Computed values

Crystal  Symmetry  System  Functional  Remark  Result
FeZn4Se5  Cm, no. 8  -  r²SCAN  -  convex hull distance ΔE_hull 33 meV atom⁻¹; energy of cohesion 3.05 eV/atom; density 5.19 g/cm^3
AuK4ICl2  P2/m, no. 10  -  r2SCAN + spin-orbit coupling  -  spin-orbit-induced spin splitting in the valence band 0.00 meV; valence-band spin-splitting coefficient α 0.00 eV Å; conduction-band spin splitting Δc 0.00 meV; spin-splitting coefficient α for conduction electrons 0.00 eV Å
ScFeBa2O5  P21/m, no. 11  -  r2SCAN+U  -  ratio of bulk to shear moduli (K/G) 2.30; longitudinal speed of sound 5.38 km/s; transverse wave speed cT 2.82 km/s; average acoustic velocity 3.16 km/s; Debye temperature TD 377 K; minimum lattice thermal conductivity κ_min 0.99 W/mK
In4FrBr5  C2/m, no. 12  -  r2SCAN+rVV10  -  computed band gap 1.9 eV
Ca2MnSb2  Cmc21  -  HSE06  -  computed minimum direct energy gap 1.39 eV; computed E_gap with SO coupling 0.99 eV
FeKSe2  C2/c, no. 15  -  r2SCAN+rVV10  -  rigidity modulus 10.7 GPa; Young's modulus of elasticity 27.5 GPa; Poisson's coefficient ν 0.29; density 3.88 g/cm^3; bulk modulus 20.8 GPa; universal anisotropy factor AU 2.2
Ir5V4Nb  P4/mmm, no. 123  -  r²SCAN  -  density of states at the Fermi level 0.76 per eV per atom
Sn2PoS6  P-31m, no. 162  119Sn Mössbauer spectroscopy  r2SCAN+rVV10  -  Sn Mössbauer shift δ (w.r.t. CaSnO3 or SnO2) 1.10 mm/s; quadrupolar splitting for Sn -0.10 mm/s; EFG tensor eigenvalue Vzz for Sn 1.19 ×10²¹ V/m²; tin electric field gradient (EFG) asymmetry parameter 0.00
antiperovskite Sr3GeO  Pnma, no. 62  -  r2SCAN+rVV10  -  EFG tensor eigenvalue Vzz for Ge -2.57 ×10²¹ V/m²; germanium electric field gradient (EFG) asymmetry parameter 1; abs(CQ) for Ge 12.2 MHz; maximum germanium nuclear quadrupole resonance (NQR) frequency 1.86 MHz; EFG tensor eigenvalue Vzz for O 0.169 ×10²¹ V/m²; oxygen electric field gradient (EFG) asymmetry parameter 0.34
Au4La3Sr  P4/mmm, no. 123  -  r²SCAN  metallic, and in good metals electrons carry most of the heat  ratio of bulk to shear moduli (K/G) 3.01; longitudinal speed of sound 3.07 km/s; transverse wave speed cT 1.48 km/s; average acoustic velocity 1.66 km/s; Debye temperature TD 165 K; minimum lattice thermal conductivity κ_min 0.37 W/mK
C6H4LiNO3  C2/c, no. 15  -  r2SCAN+rVV10  -  density 1.60 g/cm^3
Y4GeAsTe2  P2/m  -  r2SCAN+rVV10  -  elastic stiffness constant C11 133 GPa; elastic stiffness constant C12 35.0 GPa; elastic stiffness constant C13 47.7 GPa; elastic stiffness constant C22 132 GPa; elastic stiffness constant C23 47.8 GPa; elastic stiffness constant C33 115 GPa